PBE+D3(BJ) gives a neutral Ga vacancy (VGa) (next to 1 Ga and 3 Se) in GaInSeTe [P3m1, #156] (32-atom supercell) a theoretical max. energy gap near EF of 0.332 eV and a theoretical energy separation between the highest filled and lowest empty states of 0.000 eV.
HSE06@PBE gives the (010) surface of PbSO3 [P21/m] (8.0 Å film) a theoretical band gap of 3.72 eV.